Simulation summary

* Fr₄HgSb₂ (R-3m, rhombohedral): r²SCAN+rVV10 density ρ 5.72 g/cm³, decomposition energy (negative if stable) -59 meV atom⁻¹
* Cs₅Ni₂Fe₃O₁₀ (I-42d, tetragonal): r²SCAN+U density ρ 5.06 g/cm³, decomposition energy (negative if stable) 28 meV atom⁻¹
* Sr₂Ca₃O₅ (P4/nmm, tetragonal): r2SCAN density ρ 4.10 g/cm³, decomposition energy (negative if stable) 30 meV atom⁻¹, E_coh per atom 5.50 eV per atom
* Bi2IrSe5 (P-1): r²SCAN+rVV10 density ρ 7.67 g/cm³, decomposition energy (negative if stable) 50 meV atom⁻¹, E_coh per atom 3.65 eV per atom
* Cu₅CoSc₆O₁₃ (P3m1, trigonal): r²SCAN+U density ρ 4.57 g/cm³, decomposition energy (negative if stable) 47 meV atom⁻¹
* BaMg2Sn (Cmcm): r2SCAN density ρ 4.09 g/cm³, decomposition energy (negative if stable) 80 meV atom⁻¹, E_coh per atom 2.62 eV per atom, D(E_F) 0.54 per eV per atom
* LiCaP (P6₃mc, hexagonal): r2SCAN density ρ 2.28 g/cm³, decomposition energy (negative if stable) 19 meV atom⁻¹, E_coh per atom 3.54 eV per atom
* CaMnO(SeO₃) (P-1, triclinic): r²SCAN+U density ρ 3.86 g/cm³, decomposition energy (negative if stable) 107 meV atom⁻¹
* Sr₄Ru₂MoO₁₂ (R-3, rhombohedral): r2SCAN density ρ 5.77 g/cm³, E_coh per atom 5.45 eV per atom
* MgFeV4O12 (P2/m): r²SCAN+U density ρ 3.90 g/cm³, decomposition energy (negative if stable) 15 meV atom⁻¹
* Bi₂GeSe₄ (R-3m, rhombohedral): r²SCAN+D4 density ρ 6.98 g/cm³, decomposition energy (negative if stable) 28 meV atom⁻¹
* LaTiVO₆ (P-1, triclinic): r2SCAN density ρ 4.56 g/cm³, decomposition energy (negative if stable) 48 meV atom⁻¹, E_coh per atom 6.62 eV per atom
* Be(NO₃)F (R32, rhombohedral): r²SCAN+rVV10 density ρ 1.31 g/cm³, decomposition energy (negative if stable) 52 meV atom⁻¹, E_coh per atom 4.48 eV per atom
* Sr₃Al₅P (Cmcm, orthorhombic): r2SCAN density ρ 2.98 g/cm³, decomposition energy (negative if stable) 79 meV atom⁻¹, E_coh per atom 3.43 eV per atom, D(E_F) 0.41 per eV per atom
* ZnScGaZrN₄ (R3m, rhombohedral): r2SCAN density ρ 5.74 g/cm³, decomposition energy (negative if stable) 1 meV atom⁻¹, E_coh per atom 5.42 eV per atom
* TiSe₂ (titanium(IV) selenide) (Fd-3m, cubic): r²SCAN+rVV10 density ρ 5.16 g/cm³, decomposition energy (negative if stable) 20 meV atom⁻¹, E_coh per atom 4.72 eV per atom, D(E_F) 0.05 per eV per atom [experiment: TiSe2 (P-3m1): cohesive energy = 4.49 eV per atom (heats of formation); TiSe2 (hexagonal, P-3m1): density = 5.26 g/cm³]